Computed values

Y$_2$Pt$_2$Bi in P4/mbm, (100) facet, 11.8 Å thin film; HSE; density of electronic states g(E) within roughly 0.2 eV on either side of the Fermi level 0.352 states/eV per atom